First-principles data

an N vacancy with added OH near the interface of Al2O3 on GaN(0001), 1.5 Å into the GaN from interface 1, the Ga face, (0001), of GaN against Al2O3 by DFT-r2SCAN (remark: one site in one model; the defect moves or rebonds away from this site; includes a wider rearrangement of the stack; a lower state of another sort isn't counted; the passivant doesn't stay bonded at the defect; not checked against measurements) -> OH dissociation energy to the free OH radical, Fermi level at the valence-band edge of GaN 2.94 eV